Formula & Case & Functional & Result \\
\hline
gaseous ZnEt(NCO)⁺ & doublet, cation of: ethyl(isocyanato)zinc & ωB97X-D3(BJ) & Zn–C interatomic distance (central atom to ligand) 2.119 Å; Zn–N distance 1.775 Å; θ_C-Zn-N 174 ° \\
gaseous [ZnMe(OEt)]2 & - & PBE0-D3(BJ) & Zn-C bond length (central atom to ligand) 1.931 Å; Zn-O bond length (central atom to ligand) 1.944 Å; central Zn atomic charge from intrinsic atomic orbitals 1.33 e; central-atom Zn charge from Bader charge analysis 1.06 e; r(M···M) between the two central atoms 2.967 Å \\